Calculated properties

Q: What does HSE06 give for B3GaP4 (P3m1) (remark: doubtful)?
A: The calculated band gap is 0.3 eV.

Task: estimate the MVS result for Li2InAlS2Se2 (C2, monoclinic).
Answer: calculated band gap 3.8 eV

Task: estimate the mTASK result for SiGeO4 (P1, triclinic) ((100) biaxial strain, ε∥ = +1%, ε⊥ = 0).
Answer: calculated band gap 6.9 eV

Q: What does r2SCAN+rVV10 give for Hf3TiC4 (Cmmm, orthorhombic)?
A: The calculated band gap is 0.0 eV.